Calculated properties

r²SCAN predicts that Ca$_{2}$OsH$_{6}$ (Fm$\bar{3}$m, #225) has a calcium electric field gradient (V$_{zz}$) of 0.00 ×10²¹ V/m², an osmium electric field gradient (V$_{zz}$) of 0.00 ×10²¹ V/m², a hydrogen electric field gradient (V$_{zz}$) of 1.03 ×10²¹ V/m², a H-site field-gradient asymmetry parameter of 0.00, a magnitude of the H quadrupole coupling constant of 0.071 MHz and a highest H NQR frequency of 0.053 MHz.
r²SCAN predicts that Ag$_{5}$HgSbO$_{6}$ (P$\bar{3}$1c, #163) has a CIELAB lightness of 56, a colour parameter a* of -1, a CIE b* of -1 and a C* (CIELAB color) of 1.